First-principles data

Task: estimate the PBE+D3(BJ) result for a 2D slab of ordered W0.5Mo0.5S2 (C2/m, no. 12) (2L).
Answer: CBM depth below vacuum 4.1 eV

Task: estimate the HSE06@PBE result for a (010)-oriented surface of ZnHgCdTe3 (Imm2, no. 44) (film thickness 9.2 Å).
Answer: CBM depth below vacuum 3.8 eV

Q: What does PBEsol give for a (010)-oriented surface of HgCd5Se3Te3 (Cm, no. 8) (film thickness 20.0 Å)?
A: The CBM depth below vacuum is 4.7 eV.

Task: estimate the WC result for the (11-20) surface of HgSnCO (R3m) (3.6 Å film).
Answer: CBM depth below vacuum 4.1 eV